DFT results

compound & space group & functional & mean atomic volume [Å^3/atom] \\
\hline
ordered Sr0.2Ca0.8S & No. 12 & r²SCAN & 24 \\
SrCa3Sc2Ag8Ge6 & Fmm2 & PET-MAD-S 1.6 (machine-learned potential) & 21 \\
LiCuAg2ZrSe4 & No. 111 & SevenNet-0 (machine-learned potential) & 25 \\
SrBiO2Cl & No. 11 & r2SCAN+D4 & 22 \\